First-principles data

crystal; symmetry; system; theory; remark; result
indium gallium oxide (amorphous, 1 In per 2 Ga); -; "O atom (bonded to 2 In and 1 Ga; 2.61 Å from the defect) at an O vacancy holding two H (charge +2; as one H on metal and a hydroxyl; the missing O was bonded to 2 Ga; nearest metals Ga at 1.8 Å, Ga at 2.0 Å, Ga at 2.7 Å, In at 3.3 Å and In at 3.5 Å)"; LAK on r2SCAN geometries; "such values missed their lab check; a learned potential made the glass"; ¹⁷O quadrupolar coupling constant C_Q 5.44 MHz
4H-SiC; P63mc; S on C's site next to Sc on Si's site, 4H polytype, charge +1, C3v symmetry; RPBE at r2SCAN's lattice; -; average S–Si bond length over 3 bonds to the defect S 2.170 Å
silanol-terminated SiO2 (α-cristobalite, (101) face) with 4.9 single ≡Si–OH sites per nm²; -; "C atom (in a molecule with no bond to the surface; bonded to 3 H and C; one of 3 alike) of intact adsorbed tBuNH2, adsorbate coverage of 0.61 per nm²"; PBEsol ΔSCF on r2SCAN+rVV10 geometries; not checked against measurements; core-level C 1s binding-energy shift (relative to C bonded to 3 H and C in gaseous tBuNH2) 0.03 eV
scandium trialuminide; #221; L1_2 structure, at 8 GPa hydrostatic pressure, uniaxial tension along [111], other stresses relaxed, stress and strain measured from the pressurized state; DFT-PBEsol; not checked against measurements; "ideal tensile strength (ITS, first local maximum in true stress) 25.1 GPa; nominal tensile strain at the stress maximum 32.5 %"
sulfur–oxygen-vacancy complex in the vicinity of the Si(001)–Si4O5N2 interface; -; z = 0.3 Å into amorphous Si4O5N2, with z = 0 at interface 1; DFT (r2SCAN); "one site in one model; shallow levels aren't counted"; charge state stable for all Fermi levels in the Si band gap 0.00 e
clean Cu(110) surface; -; "Mo atom (in Cl4Mo; bonded to 4 Cl, and to 5 Cu of the surface) of the adsorbed product of the step MoCl5 → MoCl4* + Cl*, adsorbate coverage of 0.93 per nm²"; r2SCAN on r2SCAN+rVV10 geometries; the product may have lower forms; "Bader atomic charge q(Mo) in the electronic ground state 1.22 e; final-state partial charge on Mo from Bader analysis, including the charge of the core hole 0.95 e; on-site spin magnetic moment μ_s of Mo (ground state, no core hole) 2.39 μ_B; μ_spin(Mo) with the core hole 2.16 μ_B; screening electrons gained by the adsorbate with the core hole (Bader count, which overstates charge transfer) 1.10"
cubic diamond (carbon); -; O_C, spin-polarized, total moment 1 μB at charge state -1 and 0 μB at charge state -2; HISS; -; "mass-weighted atomic displacement between the relaxed -1 and -2 charge states 0.67 amu^½ Å; max. atomic displacement, -1/-2 0.15 Å"
silicon carbodiimide nitride; #41; Mn_Si, μ_i = μ_i(pure element) for every species; rev-vdW-DF2 with HSE06 band edges; not checked against measurements; "formation energy with the Fermi level at midgap 3.23 eV; equilibrium charge state for a mid-gap Fermi level -1 e"
OH/H-terminated Si(100)-(2×1) (one of each per dimer, all OH on the same side of the dimer row); -; "F atom (in a molecule with no bond to the surface; bonded to H; accepting an H bond from O, donating an H bond to O) of intact adsorbed HF, adsorbate coverage of 0.85 per nm²"; r2SCAN on r2SCAN+rVV10 geometries; the surface is metastable, as it has a lower form; "Bader atomic charge q(F) in the electronic ground state -0.81 e; final-state partial charge on F from Bader analysis, including the charge of the core hole 0.00 e; screening electrons gained by the adsorbate with the core hole (Bader count, which overstates charge transfer) 0.14"
amorphous In-Ga-Zn oxide (In:Ga:Zn = 1:3:6); -; "O atom (bonded to 2 Ga and 2 Zn; to 2 Ga and 1 Zn without the defect; 3.98 Å from the defect) at an O vacancy holding two H (charge +2; as one H on metal and a hydroxyl; the missing O was bonded to 2 Ga and 1 Zn; nearest metals Ga at 1.8 Å, Ga at 1.9 Å, Zn at 2.6 Å, Zn at 3.2 Å and Ga at 3.4 Å)"; LAK on r2SCAN geometries; "such values missed their lab check; a learned potential made the glass"; ¹⁷O quadrupolar coupling constant C_Q 4.00 MHz
indium; #139; bct, (011)[11-1] shear, other stress components relaxed; RPBE; "in r2SCAN the structure is unstable, or nearly so, even before it's strained; so low a stress is rough, and there may be a later peak"; "shear stress based on instantaneous area at a shear strain γ of 19.9% 0.46 GPa; shear stress based on instantaneous area at a shear strain γ of 20.5% 0.46 GPa; shear stress based on instantaneous area at a shear strain γ of 21% 0.45 GPa"
HF adsorbed on Si-terminated MnP-type RhSi(011) (axes b < a < c) precovered with 10.1 F per nm²; -; 1.58 nm² of surface per periodic cell; RPBE//rev-vdW-DF2; "the same calculation in rev-vdW-DF2 missed its lab check on clean surfaces; the surface itself rearranges; the layer rearranges into a lower form than its reference; the layer has a lower arrangement that the search missed; may include a further rebuilding of the surface"; "E_ads (negative if bound) 0.02 eV; change in E_ads with respect to the pristine surface (positive = less strongly bound) 0.13 eV"
the reaction NiCp(NO)* → Ni(cyclo[CCHCHCHCH])(NO)* + H* on Ni-terminated δ-Ni2Si(100) (axes b < a < c) precovered with 7.6 H per nm²; -; 1.05 nm² cell; RPBE//rev-vdW-DF2; "the barrier may be too high, as the path starts above the reactants' lowest state; the layer rearranges into a higher form than its reference, and a lower one may exist"; "apparent activation barrier, referenced to the gas-phase reactant 0.73 eV; E_TS(covered) − E_TS(clean), both relative to the gas phase 0.85 eV"
additional nickel atom in the amorphous Ta3N5 matrix; -; net charge 0, mean of per-cell minimum-energy sites; DFT (r2SCAN); "a learned potential made the glass; charge or spin leaves the guest in some cells; an electronic state is unsure"; "Q_B(Ni) 0.57 e; total magnetic moment 0.0 μ_B"
C diffusion along the coincidence interface of Mo(110) with TiN(001); -; 12:10 lattice match, 26.2° rotation, strains of -1.9% and -4.1% in TiN; RPBE; "the same calculation in r2SCAN missed its lab check; an idealized interface"; "activation energy Q for diffusion parallel to [-111], incl. any defect formation 2.10 eV; activation energy Q for diffusion parallel to [1-12], incl. any defect formation 2.10 eV; minimum activation energy over directions, referenced to bulk diffusion 0.86 eV; activation energy in the easiest direction minus the bulk value, plus the segregation energy -1.54 eV"
Ru(CH2CHCHCH2)(PhEt) adsorbed on Ru(0001) precovered with 3.8 NH per nm²; -; 1.59 nm² cell, PhEt: ethylbenzene; optB88-vdW//rev-vdW-DF2; "the same calculation in rev-vdW-DF2 missed its lab check on clean surfaces; a bond is so stretched that an adsorbate may be little more than its pieces"; "E_ads (negative if bound) -2.31 eV; change in E_ads with respect to the pristine surface (positive = less strongly bound) 1.11 eV"